Simulation summary

Ta2N (P-31m), C trapped at a vacancy of N, the lowest of the inequivalent N sites, C next to 6 Ta, including the vacancy's formation, C taken from CH4 with release of H2, removed N referred to the pure element
functional: r2SCAN+rVV10 on rescaled r2SCAN geometries
remark: not checked against measurements
dissolution energy neglecting zero-point vibrations: 2.12 eV
energy of solution corrected for zero-point vibrations using r2SCAN frequencies: 1.58 eV

van der Waals bilayer of MoSSe in AbA BcB registry with the Se sides of its two Se-Mo-S layers facing each other, εxx = εyy = +2%, atomic planes listed from the bottom, A/B/C for anions and a/b/c for cations
functional: optB86b-vdW
remark: not checked against measurements; sensitive to the choice of valence shells
vertical separation between the closest atomic planes of neighboring layers: 3.185 Å

reaction SiH4* + Cl* → SiH3* + HCl* on Ru/Si-terminated CsCl-type RuSi(110) precovered with 7.2 Cl per nm², periodic surface cell of 0.97 square nanometres
functional: harmonic transition-state theory on rev-vdW-DF2
remark: this method missed its lab check on clean surfaces' barriers; an adsorbed state may be short-lived; the surface itself rearranges; the layer rearranges into a higher form than its reference, and a lower one may exist
log10 of the site-normalized backward rate constant in s⁻¹ at unit coverages, 300 °C: 7.1

Pbca HfO₂ with 3.12% Sr cation-site substitution, 1.56% compensating O-site vacancies and 3.12% uncompensated O-site vacancies, stress-free, Hf₃₁SrO₆₁ SQS supercell, one configuration
functional: PBEsol
remark: not checked against measurements
energy above the polar orthorhombic phase (Pca2_1): -12.2 meV per formula unit